[PET-OMat-S (machine-learned potential)] SnGe2SiTe8 in P-4 (remark: doubtful: it relaxed to a cell whose proportions differ from the given one's by over 8%): frequency of the lowest Γ-point optical mode (negative values denote imaginary frequencies) = 17.22 cm⁻¹